TlPuI4 (C2/m) by r2SCAN+rVV10 => largest spin magnetic moment in an atom-centered sphere 4.92 μB